Calculated properties

When a Zn atom (bonded to 5 O; 2.40 Å from the defect) at an O vacancy holding two H (charge +2; as one H on metal and a hydroxyl; the missing O was bonded to 1 In and 2 Ga; nearest metals Ga at 1.9 Å, Ga at 2.1 Å, In at 2.3 Å, Zn at 2.9 Å and Zn at 3.1 Å) in InGaZnO4 in the amorphous phase is calculated with DFT (r2SCAN) (remark: such values missed their lab check; a learned potential made the glass; includes a lasting rearrangement of the glass), the quadrupole coupling C_Q of ⁶⁷Zn is -17.1 MHz and the field-gradient asymmetry η is 0.25.

We ran LAK on r²SCAN geometries on a Zn atom (bonded to 3 O; to 4 O without the defect; 2.13 Å from the defect) at an O vacancy holding one H (charge -1; as H on metal; the missing O was bonded to 1 In and 3 Zn; nearest metals In at 1.4 Å, Zn at 1.8 Å, Zn at 2.1 Å, Zn at 2.7 Å and Zn at 3.3 Å) in non-crystalline In-Zn oxide of metal composition In:Zn = 1:3 (remark: such values missed their lab check; a learned potential made the glass; it may ionize in a larger cell; metals trap two of the electrons, and in HSE06 such forms are almost never as stable as charge +1) and found that its quadrupole coupling C_Q of ⁶⁷Zn is 28.0 MHz.